formula & case & theory & remark & result \\
\hline
ligand-exchange pathway from TaH(CH₃)₃Cl + SiH₄ to TaH₂(CH₃)₃ + SiH₃Cl in the gas phase & - & PBE0-D3(BJ)//ωB97X-D3(BJ) & not checked against measurements; the saddle lies below the separated products & enthalpy of the singlet transition state relative to the separated reactants at 298 K 74.4 kJ mol⁻¹ \\
the gas-phase protolysis Sc(Me-amd)Cp2 + N2H4 → Sc(NH2NH)Cp2 + HMe-amd & HMe-amd: N,N'-dimethylacetamidine, Me-amd: N,N'-dimethylacetamidinate & PBE0-D3(BJ)//ωB97X-D3(BJ) & the same calculation in ωB97M-V missed its lab check on activation energies; the saddle lies below the separated products & enthalpy of the singlet transition state relative to the separated reactants at 298 K -19.7 kJ mol⁻¹ \\
gas-phase reaction Zr(OH)₃Cl + H₂O → Zr(OH)₄ + HCl & - & CCSD(T)//ωB97X-D3(BJ) & the same calculation in ωB97M-V missed its lab check on activation energies; the saddle lies below the separated products; its basis overbinds saddles with such heavy atoms, so the barrier is probably too low & enthalpy of the singlet transition state relative to the separated reactants at 298 K 23.0 kJ mol⁻¹ \\
the gas-phase abstraction Ru(MeCp)2 + H → Ru(cyclo[C(CH2)CHCHCHCH])(MeCp) + H2 & - & ωB97M-V//ωB97X-D3(BJ) & this method missed its lab check on activation energies & enthalpy of the doublet transition state relative to the separated reactants at 298 K 33.0 kJ mol⁻¹ \\
ligand-exchange pathway from TiI₄ + GeH₄ to TiHI₃ + GeH₃I in the gas phase & - & PBE0-D3(BJ)//ωB97X-D3(BJ) & not checked against measurements & enthalpy of the singlet transition state relative to the separated reactants at 298 K 111.6 kJ mol⁻¹ \\
ligand-exchange pathway from MoH(O)₂I + SiH₄ to MoH₂(O)₂ + SiH₃I in the gas phase & - & r2SCAN-D4//ωB97X-D3(BJ) & not checked against measurements; the saddle lies below the separated products & enthalpy of the singlet transition state relative to the separated reactants at 298 K 76.9 kJ mol⁻¹ \\
SiH(CH₃)₃ + NH₂ → SiH(CH₂)(CH₃)₂ + NH₃ (abstraction, gas phase) & - & PBE0-D3(BJ)//ωB97X-D3(BJ) & the same calculation in ωB97M-V missed its lab check on activation energies & enthalpy of the doublet transition state relative to the separated reactants at 298 K 17.0 kJ mol⁻¹ \\
the gas-phase protolysis MoF6 + PH3 → Mo(PH2)F5 + HF & - & ωB97M-V//ωB97X-D3(BJ) & this method missed its lab check on activation energies & enthalpy of the singlet transition state relative to the separated reactants at 298 K 129.2 kJ mol⁻¹ \\
gas-phase reaction WCl₆ + CH₃SH → W(CH₃S)Cl₅ + HCl & - & r2SCAN-D4//ωB97X-D3(BJ) (ωB97X-V for some structures) & the same calculation in ωB97M-V missed its lab check on activation energies & enthalpy of the singlet transition state relative to the separated reactants at 298 K 77.9 kJ mol⁻¹ \\
gas-phase oxidative addition Cu(acac) + N2H4 → Cu(acac)(NH2)2 & acac: acetylacetonate & r2SCAN-D4//ωB97X-D3(BJ) & the same calculation in ωB97M-V missed its lab check on activation energies; spin-contaminated & enthalpy of the singlet transition state relative to the separated reactants at 298 K -30.6 kJ mol⁻¹ \\
the gas-phase oxidative addition Rh(EtCp)(CO) + CH3OH → RhH(CH3O)(EtCp)(CO) & - & ωB97M-V//ωB97X-D3(BJ) & this method missed its lab check on activation energies & enthalpy of the singlet transition state relative to the separated reactants at 298 K 8.5 kJ mol⁻¹ \\
the gas-phase protolysis BI2CH3 + HI → BI3 + CH4 & - & PW6B95-D3(BJ)//ωB97X-D3(BJ) & the same calculation in ωB97M-V missed its lab check on activation energies & enthalpy of the singlet transition state relative to the separated reactants at 298 K 107.7 kJ mol⁻¹ \\
oxidative addition IrCl₃(g) + CH₃CH₂I(g) → Ir(C₂H₅)Cl₃I(g) & - & ωB97M-V//ωB97X-D3(BJ) & this method missed its lab check on activation energies; strong spin-orbit coupling is left out; backside and radical paths weren't searched & ΔH‡(298 K) relative to separated reactants on the triplet surface 18.1 kJ mol⁻¹ \\
the gas-phase protolysis IrCl3 + H2O2 → Ir(OOH)Cl2 + HCl & - & r2SCAN-D4//ωB97X-D3(BJ) & the same calculation in ωB97M-V missed its lab check on activation energies; the saddle lies below the separated products; strong spin-orbit coupling is left out & ΔH‡(298 K) relative to separated reactants on the triplet surface -44.7 kJ mol⁻¹ \\
oxidative addition RhH(CO)₃(g) + H₂S(g) → RhH₂(SH)(CO)₃(g) & - & PBE0-D3(BJ)//ωB97X-D3(BJ) & the same calculation in ωB97M-V missed its lab check on activation energies & enthalpy of the singlet transition state relative to the separated reactants at 298 K 28.7 kJ mol⁻¹ \\
the gas-phase ligand exchange SiHCl3 + SnCl4 → SiCl4 + SnHCl3 & - & CCSD(T)//ωB97X-D3(BJ) & not checked against measurements; its basis overbinds saddles with such heavy atoms, so the barrier is probably too low & enthalpy of the singlet transition state relative to the separated reactants at 298 K 151.3 kJ mol⁻¹ \\
Al(CH₃CH(CH₃)O)(CH₃)₂ + CH₃CH₂OH → Al(CH₃CH₂O)(CH₃)₂ + CH₃CH(CH₃)OH (gas phase) & - & r2SCAN-D4//ωB97X-D3(BJ) & the same calculation in ωB97M-V missed its lab check on activation energies; the saddle lies below the separated products & enthalpy of the singlet transition state relative to the separated reactants at 298 K -77.6 kJ mol⁻¹ \\
gas-phase protolysis MgCp2 + HCl → MgCpCl + CpH & - & ωB97M-V//ωB97X-D3(BJ) & this method missed its lab check on activation energies; a lower saddle may exist & enthalpy of the singlet transition state relative to the separated reactants at 298 K 19.2 kJ mol⁻¹ \\
oxidative addition Mo(CH₂CHCHCH₂)₂(g) + CH₃CH₂I(g) → Mo(CH₂CHCHCH₂)₂(C₂H₅)I(g) & - & PBE0-D3(BJ)//ωB97X-D3(BJ) & the same calculation in ωB97M-V missed its lab check on activation energies; backside and radical paths weren't searched & ΔH‡(298 K) relative to separated reactants on the triplet surface 17.4 kJ mol⁻¹ \\
the gas-phase protolysis Ti(NH2)2Br2 + NH3 → Ti(NH2)3Br + HBr & - & CCSD(T)//ωB97X-D3(BJ) & the same calculation in ωB97M-V missed its lab check on activation energies; the saddle lies below the separated products; its basis overbinds saddles with such heavy atoms, so the barrier is probably too low & enthalpy of the singlet transition state relative to the separated reactants at 298 K 53.4 kJ mol⁻¹ \\
gas-phase reaction BCl₂F + HF → BClF₂ + HCl & - & r2SCAN-D4//ωB97X-D3(BJ) & the same calculation in ωB97M-V missed its lab check on activation energies & enthalpy of the singlet transition state relative to the separated reactants at 298 K 35.0 kJ mol⁻¹ \\
gas-phase ligand exchange SnCl2 + Si(CH3)3(N(CH3)2) → Sn(N(CH3)2)Cl + SiCl(CH3)3 & - & r2SCAN-D4//ωB97X-D3(BJ) & not checked against measurements & enthalpy of the singlet transition state relative to the separated reactants at 298 K 48.0 kJ mol⁻¹ \\
gas-phase reaction Al(C₂H₅)₂(OH) + H₂O → Al(C₂H₅)(OH)₂ + C₂H₆ & - & CCSD(T)//ωB97X-D3(BJ) & the same calculation in ωB97M-V missed its lab check on activation energies & enthalpy of the singlet transition state relative to the separated reactants at 298 K -8.9 kJ mol⁻¹ \\
gas-phase reaction SnCl₂F₂ + HF → SnClF₃ + HCl & - & CCSD(T)//ωB97X-D3(BJ) & the same calculation in ωB97M-V missed its lab check on activation energies; its basis overbinds saddles with such heavy atoms, so the barrier is probably too low & enthalpy of the singlet transition state relative to the separated reactants at 298 K 57.2 kJ mol⁻¹ \\
ligand-exchange pathway from SnHCl₃ + BH₃ to SnH₂Cl₂ + BH₂Cl in the gas phase & - & r2SCAN-D4//ωB97X-D3(BJ) & not checked against measurements & enthalpy of the singlet transition state relative to the separated reactants at 298 K -14.5 kJ mol⁻¹ \\
ligand-exchange pathway from TaH₂F₃ + SiH₄ to TaH₃F₂ + SiH₃F in the gas phase & - & r2SCAN-D4//ωB97X-D3(BJ) & not checked against measurements & enthalpy of the singlet transition state relative to the separated reactants at 298 K 58.5 kJ mol⁻¹ \\
Ti(CH₃)Cl₃ + CH₃CH(CH₃)OH → Ti(CH₃CH(CH₃)O)Cl₃ + CH₄ (protonolysis, gas phase) & - & CCSD(T)//ωB97X-D3(BJ) & the same calculation in ωB97M-V missed its lab check on activation energies; its basis overbinds saddles with such heavy atoms, so the barrier is probably too low & enthalpy of the singlet transition state relative to the separated reactants at 298 K 26.4 kJ mol⁻¹ \\
the gas-phase protolysis MnCp2 + HI → MnCpI + CpH & - & PBE0-D3(BJ)//ωB97X-D3(BJ) & the same calculation in ωB97M-V missed its lab check on activation energies; a ground state's spin is unsure & activation enthalpy at 298 K (from separated reactants, sextet path) 2.0 kJ/mol \\
ligand-exchange pathway from SiCl₂(CH₃)₂ + Al(CH₃)₃ to SiCl(CH₃)₃ + Al(CH₃)₂Cl in the gas phase & - & r2SCAN-D4//ωB97X-D3(BJ) & not checked against measurements & enthalpy of the singlet transition state relative to the separated reactants at 298 K 79.4 kJ mol⁻¹ \\
ligand-exchange pathway from GeH₂Cl₂ + AlH₃ to GeH₃Cl + AlH₂Cl in the gas phase & - & PW6B95-D3(BJ)//ωB97X-D3(BJ) & not checked against measurements & enthalpy of the singlet transition state relative to the separated reactants at 298 K -21.0 kJ mol⁻¹ \\
gas-phase oxygen transfer Ir(Me-amd)(CO)2 + N2O → IrO(Me-amd)(CO)2 + N2 & Me-amd: N,N'-dimethylacetamidinate & r2SCAN-D4//ωB97X-D3(BJ) & the same calculation in ωB97M-V missed its lab check on activation energies; spin-contaminated; a far lower saddle may exist & enthalpy of the singlet transition state relative to the separated reactants at 298 K 132.8 kJ mol⁻¹ \\
gas-phase reaction BHBr₂ + H₂ → BH₂Br + HBr & - & r2SCAN-D4//ωB97X-D3(BJ) & the same calculation in ωB97M-V missed its lab check on activation energies & enthalpy of the singlet transition state relative to the separated reactants at 298 K 103.5 kJ mol⁻¹ \\